{"formula": "orthorhombic VTi₃Si₈", "sg": "Pmm2, no. 25", "xc": "RPBE", "atomic volume [A^3/atom]": 14.3}
{"formula": "TiRuO3", "sg": "R3c", "case": "at 5 GPa", "xc": "GLLB-SC", "electron effective mass m* [m0]": 1.76}